Calculated properties

TASK gives defect complex of an oxygen vacancy and an added nitrogen atom near the a-SiO2/a-InGaZnO4 heterointerface (0.7 Å into the a-InGaZnO4 from interface 2) (remark: one site in one model; a metastable level in HSE06; the glass itself may hold the carrier; the same calculation in HSE06 missed its lab check) a thermodynamic charge-state transition energy (+1/0) measured from the valence band top of amorphous InGaZnO4 of 0.57 eV and a thermodynamic charge-state transition energy (0/-1) measured from the valence band top of amorphous InGaZnO4 of 0.98 eV.

HISS gives vacant O site near the boundary between non-crystalline Al2O3 and non-crystalline InGaZnO4 (1.5 Å into the a-InGaZnO4 from interface 1) (remark: one site in one model; a metastable level in HSE06; the glass itself may hold the carrier; a nearby site is lower; a lower state of another sort isn't counted; the carrier is trapped on other atoms nearby; a lower structure may be missing; the same calculation in HSE06 missed its lab check) a thermodynamic charge-state transition energy (+2/+1) measured from the valence band top of amorphous InGaZnO4 of 3.46 eV.